[PET-MAD-S 1.6 (machine-learned potential)] intermetallic TiOs2Pb (No. 225): lowest zone-centre optic mode frequency (negative when imaginary) = 150.4 1/cm
[r²SCAN] In2Ga2BAs5 (I-4m2): lowest zone-centre optic mode frequency (negative when imaginary) = 46.32 1/cm
[PBEsol] Fe3Al (Fm-3m), +1.2% biaxial strain in the (111) plane: lowest zone-centre optic mode frequency (negative when imaginary) = 203.7 1/cm
[PET-OMAD-S (machine-learned potential)] CaAg2Ge (R-3m): lowest zone-centre optic mode frequency (negative when imaginary) = -47.08 1/cm